Computed values

formula  method  remark  result
melt-quenched amorphous (ZnO)0.72(WO3)0.15(GeO2)0.13  DFT-r2SCAN  a learned potential made the glass  εs 13.0
amorphous Si52La40Ge8 oxide  r2SCAN+rVV10  a learned potential made the glass  mass per unit volume 4.265 g/cm^3; Young's modulus 75.9 GPa; mean coordination of the cations 5.31; mean nearest-neighbour bond distance 2.125 Å; ΔEf -3.21 eV atom⁻¹
melt-quenched amorphous Ge15Sb26Te9Se50 (at.%)  r2SCAN+rVV10  a learned potential made the glass  mass per unit volume 4.995 g/cm^3; Young's modulus 18.7 GPa; mean coordination number 2.62; mean nearest-neighbour bond distance 2.584 Å; ΔEf -0.150 eV atom⁻¹
amorphous Si91Mg9 oxynitride with 70% N  DFT-r2SCAN  a learned potential made the glass  εs 8.36